NbCoNi3Ag [R3m] / PBEsol / bulk modulus 227 GPa
PuCoC$_{2}$ [Amm2, #38], (010) surface plane, 4.5 Å film / rVV10 / near-Fermi-level density of states (DOS, window half-width ≈ 0.2 eV) 1.430 states/eV per atom / near-E$_{F}$ spin polarization 92.86 % / largest atomic spin magnetic moment 4.681 Bohr magnetons
Pb2ClF5 [I4mm] / HSE06 (remark: doubtful: the cell and its end members may not have kept one structure) / mixing energy relative to PbF$_{3}$ and PbCl$_{3}$ in the Fm-3m structure -3.215 meV/atom
TiCuAl$_{6}$ [P4/mmm, #123], neutral missing aluminum atom (v$_{\mathrm{Al}}$) (next to 8 Al and 4 Cu), 32-atom cell, from the pure elements / PET-OMat-S (machine-learned potential) / formation enthalpy 0.64 eV
CaSn$_{2}$S$_{5}$ [Pmmn, #59], ultrathin sheet, 2 layers / PET-OMat-S+D3(BJ) (machine-learned potential) / energy of cleavage 0.29 J/m^2
CsRb4F5 [C2/m] / HSE06 / calculated bandgap 7.39 eV
CsKCa2Sb2 [P4mm] / AK13 (remark: doubtful) / conduction-band effective mass 2.37 m_e
Pt$_{5}$P$_{2}$ [C2/c, #15], (001) surface plane, 11.0 Å film / r2SCAN / surface formation energy 1.59 J/m^2
Y$_{4}$CuSn$_{8}$ [Pmm2, #25], lanthanum-on-yttrium substitution (La$_{\mathrm{Y}}$) (site 2 of 4), 1 in 8 / r2SCAN+rVV10+SOC / near-Fermi-level density of states (DOS, window half-width ≈ 0.4 eV) 0.357 states/eV per atom
Ag3Br2Cl2 [P-1], I substituting for Br, 1 in 10 / BEEF-vdW / near-Fermi-level density of states (DOS, window half-width ≈ 0.4 eV) 0.453 states/eV per atom
Ta$_{15}$MoSi$_{8}$ [Imm2, #44] / r2SCAN / near-Fermi-level density of states (DOS, window half-width ≈ 0.4 eV) 0.564 states/eV per atom
BaSrTe2 [R3m], (11-20) surface, 11.7 Å film / LDA / calculated E$_{g}$^dir 1.742 eV